Calculated properties

| compound | space group | system | method | remark | hole effective mass (harmonic mean over directions) [m_e] |
|---|---|---|---|---|---|
| OsTlBr6 | R-3m | -1.5% uniaxial strain along [11-20] | DFT (PBEsol) | doubtful | 1.189 |